When In for Si in plane 2 (site 4, with 4 Si as neighbours) at a contact of amorphous Ti0.33Si0.67 on Si, sample 3 is calculated with a tunnelling model on r²SCAN (VASP, relaxed), the log10 of the contact resistivity in Ω cm² is -9.27.